Computed values

When the H_i–H_i complex in monoclinic hafnium(IV) oxide [P21/c] (charge -1, spin 1/2, about Ci symmetry, nucleus: Hf with 7 O at 2.04 to 2.25 Å, 4.39 Å from the atom with the most spin, mean of 2 alike) is calculated with r²SCAN on HSE06 geometries (remark: hardly checked against measurements for such a metal; this charge is never the stable one; the orbital term is left out, and may be large; the isotropic part lacks core polarization), the ¹⁷⁷Hf Fermi contact hyperfine interaction is 16.6 MHz and the ¹⁷⁷Hf dipolar HFC A_dip (A∥ = A_iso + 2A_dip) is 0.38 MHz.